Q: What does DFT-PBE give for Ti2V3MoN6 (P3m1, No. 156) (external pressure of 5 GPa)?
A: The volume is 9.1 Å³ per atom.